F dopant at the O site of amorphous In-Zn-O with cation ratio In:Zn = 1:3, O site with initial bond lengths O–Zn 1.95, 1.98, 2.01 Å and O–In 2.22 Å, Fermi level at the CBM, chemical potentials from ½F<sub>2</sub> and ½O<sub>2</sub> by DD-PBE0 (remark: a learned potential made the glass; not checked against measurements; one site in one model) → E^f (q = +1) -0.12 eV
gas-phase dissociative electron attachment e⁻ + ZrCl2(OtBu) → ZrCl(OtBu) + Cl⁻ by B2GP-PLYP-D3(BJ)//ωB97X-D3(BJ) (remark: not checked against measurements; a ground state's spin is unsure) → thermochemical threshold at 0 K 1.93 eV